| compound | space group | case | method | work function Φ [eV] |
|---|---|---|---|---|
| Li4MgHg3 | Immm | (114) surface | r2SCAN | 3.7 |
| tetragonal La4Cu | I4/m | (310)-oriented surface | PBEsol | 3.1 |
| monoclinic NiPdSi2 | P2_1/m | (110)-oriented surface, spin polarization neglected | r2SCAN | 4.7 |
| orthorhombic Sc6SbSe4 | Cmcm | (001)-oriented surface | r2SCAN | 2.5 |
| WAl5 | P6322 | (21-30) surface | r2SCAN | 4.2 |
| rhombohedral La3Rh7Pd2 | R-3m | (01-12)-oriented surface | r2SCAN | 3.7 |
| tetragonal AcHg6 | P4/mmm | (113)-oriented surface | r2SCAN | 3.5 |
| orthorhombic YHg2Te | Cmcm | (010)-oriented surface | r²SCAN+rVV10 | 3.4 |
| trigonal RhPd2Be3 | P-3m1 | (10-12)-oriented surface | r2SCAN | 4.8 |
| MnP-type PdGe | Pnma | (101)-oriented surface | r2SCAN | 4.8 |
| tetragonal Fe4AlSi3 | P4/mmm | (113)-oriented surface, spin polarization neglected | r2SCAN | 4.6 |
| monoclinic Ac3Zn2Si4 | C2/m | (310)-oriented surface | r²SCAN+rVV10 | 3.4 |